| crystal | space group | system | method | result |
|---|---|---|---|---|
| RuPdGe (ruthenium palladium germanide) | P4/nmm | - | SevenNet-0 (machine-learned potential) | lowest zone-centre optic mode frequency (negative when imaginary) 44.03 1/cm |
| SnSi2CGe2 | P3m1 | -3% uniaxial strain along [0001] | PET-OMat-S (machine-learned potential) | volume per atom 19.7 Å3/atom |